Computed values

Within PBE, the (110) face of tin (Sn) (space group #206) (d<sub>slab</sub> = 11.2 Å, hydrogen termination) is found to have an E<sub>vac</sub> − E<sub>F</sub> of 4.40 eV.
Within PBEsol, As<sub>2</sub>CaCo<sub>2</sub>(101) surface (space group #139) (slab thickness = 7.4 Å) is found to have an E<sub>vac</sub> − E<sub>F</sub> of 4.52 eV.
A (100) surface slab of Mg<sub>5</sub>O<sub>6</sub>Zn (around 13 angstroms thick, outermost magnesium swapped out for copper) was studied in WC, where its E<sub>vac</sub> − E<sub>F</sub> equals 5.44 eV.
Within PBE, a (10-10) film of NbN (about 8 Å thick, with Ta for the outermost Nb) is found to have an E<sub>vac</sub> − E<sub>F</sub> of 3.96 eV.
Within PBE, a (110) film of Hf2Au (about 9 Å thick, with Cd for the outermost Au) is found to have an E<sub>vac</sub> − E<sub>F</sub> of 4.26 eV.
Within PBE, a (101) film of CaFe2P2 (about 7 Å thick, with As for the outermost P) is found to have an E<sub>vac</sub> − E<sub>F</sub> of 4.59 eV.
Within r2SCAN+SOC, CuHfZr(100) surface (space group #107) (slab thickness = 7.9 Å) is found to have an E<sub>vac</sub> − E<sub>F</sub> of 3.66 eV.
Within PBEsol, the (100) face of ruthenium disulphide (RuS<sub>2</sub>) (space group #58) (slab thickness = 11.3 Å) is found to have an E<sub>vac</sub> − E<sub>F</sub> of 4.97 eV.
Within WC, hcp yttrium(0001) surface (space group #194) (slab thickness = 16.7 Å) is found to have an E<sub>vac</sub> − E<sub>F</sub> of 3.31 eV. Experiment gives Y (hcp, P63/mmc) a work function of 3.1 eV (polycrystal).
Heusler Co<sub>2</sub>FeIn(110) surface (slab thickness = 4.2 Å) was studied in PBE, where its E<sub>vac</sub> − E<sub>F</sub> equals 4.25 eV.
Within PBE, the (11-20) surface of CoAuSi4 (space group R-3m) (3.9 Å film) is found to have an E<sub>vac</sub> − E<sub>F</sub> of 4.72 eV.
Within PBE, Pt<sub>3</sub>Se<sub>4</sub>Te<sub>2</sub>(100) surface (space group #12) (slab thickness = 10.1 Å) is found to have an E<sub>vac</sub> − E<sub>F</sub> of 5.28 eV.